Computed values

WTe2, sheet by LDA -> WF 4.55 eV
GeYSbTe4, neutral Sb vacancy in a sheet, 28-atom cell by r2SCAN (remark: doubtful) -> WF 5.36 eV
D022 titanium trialuminide, (100)-oriented surface, slab thickness = 5.7 Å by LDA -> WF 4.55 eV
NbW2S3Se3, neutral W vacancy (site 2 of 2) in a sheet, 27-atom cell by r2SCAN+SOC (remark: doubtful) -> WF 5.68 eV
HfSnSe4 [P2/m, No. 10], 2D sheet, 1L by LDA -> WF 6.02 eV
GeBiSbTe4, Si substituting for Sb in a sheet, 1 in 4 by PBEsol (remark: doubtful) -> WF 5.04 eV
ordered Zr0.5Ti0.5N [P-6m2, No. 187], (11-20)-oriented surface, slab thickness = 4.6 Å by PBEsol -> WF 3.52 eV
AuPdZn2 [Fm-3m, No. 225], (110)-oriented surface, slab thickness = 6.6 Å by r2SCAN -> WF 4.78 eV
ZrTiSi2 [P21/m], (010) surface, 7.4 Å film by PW91 -> WF 3.73 eV
cobalt(II) iodide, 2D sheet by optB86b-vdW -> WF 5.59 eV
TaAl [R-3m, No. 166], (11-20)-oriented surface, slab thickness = 7.3 Å by PBE -> WF 3.72 eV
TiVSi4 [P21/m, No. 11], (010)-oriented surface, slab thickness = 7.1 Å by r2SCAN -> WF 4.58 eV
HfTiGa2As2 [C2, No. 5], (100)-oriented surface, slab thickness = 6.7 Å by PBE -> WF 4.27 eV
MoNi4 [I4/m, No. 87], (001)-oriented surface, slab thickness = 3.5 Å by PBE -> WF 4.87 eV
NbSnPtS6, 2D sheet by LDA (remark: doubtful) -> WF 5.24 eV
Ag3In [P-6m2, No. 187], (11-20)-oriented surface, slab thickness = 4.6 Å by revPBE -> WF 3.96 eV
beta-diplatinum silicide, (10-10)-oriented surface, slab thickness = 22.5 Å by vdW-DF2 -> WF 5.15 eV; vs observed: Pt2Si (I4/mmm): work function 5.6 eV
epsilon-tantalum nitride [P-62m, No. 189], (10-10)-oriented surface, slab thickness = 16.3 Å by r2SCAN+SOC -> WF 4.56 eV; vs observed: TaN (phase not stated): work function 4.3 eV (film, approximate, gate metal)
BiSbTe3, Si substituting for Sb in a sheet, under +0.8% of biaxial strain in its plane, 25% Si by HSE06 -> WF 5.19 eV
RuNi [R-3m, No. 166], (10-10)-oriented surface, slab thickness = 5.3 Å by PBE -> WF 4.74 eV
AuNiPdSn [P3m1, No. 156], (11-20)-oriented surface, slab thickness = 4.0 Å by PBEsol -> WF 4.69 eV
MgGeN2 [R-3m], (11-20) surface, 4.4 Å film by PBE -> WF 4.19 eV
BaTaS3 [P63/mmc, No. 194], (10-10)-oriented surface, slab thickness = 17.6 Å by PBE -> WF 2.99 eV
Au [Im-3m], (110) surface, 11.5 Å film by PBE+rVV10L -> WF 5.22 eV; vs observed: Au (fcc, Fm-3m): work function 5.2 eV (single crystal, (110) face)
sodium iron arsenide, (100) surface slab, ~14 Å thick, indexed on the ordered crystal's axes by r2SCAN+rVV10 (remark: doubtful: the cells may be in different spin or electronic states, so their differences needn't come from the stated change) -> WF 3.34 eV
NiAl5 [P2/m, No. 10], (001)-oriented surface, slab thickness = 19.7 Å by r2SCAN (remark: doubtful: the cells may differ in a second way, such as a distortion that only some of them made, so their differences needn't come from the stated change) -> WF 4.13 eV
Th2Cu [I4/mcm, No. 140], (101)-oriented surface, slab thickness = 6.7 Å by r2SCAN -> WF 3.18 eV
Ta3CN2 [Amm2, No. 38], (010)-oriented surface, slab thickness = 4.6 Å by PBE -> WF 4.31 eV
Bi2InSbS2Te4, Zr substituting for Bi (site 2 of 2) in a sheet, 1 in 4 by PBE (remark: doubtful) -> WF 4.65 eV
C40 niobium disilicide [P6422, No. 181], (0001)-oriented surface, slab thickness = 8.8 Å by PBE -> WF 3.98 eV; vs observed: NbSi2 (P6222): work function 4.34 eV
anti-CdI2-type dititanium oxide, (10-10)-oriented surface, slab thickness = 5.2 Å by PBE -> WF 3.55 eV
ordered Hf0.5Zr0.5C [R-3m, No. 166], (10-10)-oriented surface, slab thickness = 5.7 Å by PBE -> WF 3.61 eV